Simulation summary

compound & case & theory & remark & ionization potential (IP) [eV] \\
\hline
ScSbSe$_2$Te & two-dimensional structure, biaxially strained in plane by +2% & PBE & doubtful & 6.07 \\
ordered SnS$_{1.8}$Se$_{0.2}$ & two-dimensional structure, biaxially strained in plane by +1% & r2SCAN & doubtful & 6.77 \\
GeBi$_2$Se$_2$Te$_2$ & two-dimensional structure & HSE06 & doubtful & 6.14 \\
HfSSe & two-dimensional structure & r2SCAN & doubtful & 6.15 \\
GaTe & sheet, +1% biaxial strain in its plane & PBE & - & 5.27 \\
Sn3Se4S2 & sheet, -1% uniaxial strain in its plane, at right angles to a shortest lattice vector & HSE06@PBE & - & 6.68 \\
ScTeCl & two-dimensional structure & PBEsol & - & 6.98 \\
HfSnSeS$_3$ & two-dimensional structure, uniaxially strained in-plane by -1.6%, normal to a shortest lattice vector & PBE & - & 6.34 \\